{"formula": "RuCoNi₂", "sg": "Imm2, orthorhombic", "case": "-1.5% uniaxial strain parallel to [001]", "xc": "DFT-PBEsol", "maximum first-shell bond length around cobalt [Å]": 2.532, "mean transverse normal strain [%]": 0.420}
{"formula": "ordered Hf₀.₅Ti₀.₅CoB₃", "sg": "C2/m, monoclinic", "case": "P = 10 GPa", "xc": "DFT (r2SCAN)", "maximum first-shell bond length around cobalt [Å]": 2.245, "change in cell volume [%]": -3.400}
{"formula": "IrCo₃", "sg": "Imm2, orthorhombic", "case": "-1.6% biaxial strain parallel to (001)", "xc": "DFT-PBEsol", "maximum first-shell bond length around cobalt [Å]": 2.570, "strain along the (001) plane normal [%]": 1.171}
{"formula": "CoPdNi₃", "sg": "Imm2, orthorhombic", "case": "+2.4% uniaxial strain parallel to [001]", "xc": "DFT-PBEsol", "maximum first-shell bond length around cobalt [Å]": 2.865, "mean transverse normal strain [%]": -0.804}